Calculated properties

r²SCAN shifted to the HSE06 gap gives SrGa2Si2O8 in C2/c a lowest photon energy with direct absorption coefficient α$_{dir}$ ≥ 1 μm⁻¹ of 6.57 eV, a computed absorption onset relative to the band gap of 0.71 eV, a lowest photon energy with direct absorption coefficient α$_{dir}$ ≥ 10 μm⁻¹ of 7.20 eV, an α$_{direct}$ at λ = 589 nm of 0.00 per μm and a photovoltaic efficiency limit of a 0.5 μm film from direct optical transitions of 0.0 %.